{"compound": "baddeleyite-type hafnium(IV) oxide", "system": "indium on the hafnium site, charge +1, spin 1, about C1 symmetry", "method": "DD-PBE0 on HSE06 geometries", "remark": "a lower, rearranged state exists", "sum of Hf atomic spin populations [electrons]": -0.06, "sum of In atomic spin populations [electrons]": 0.00, "sum of O atomic spin populations [electrons]": 2.06}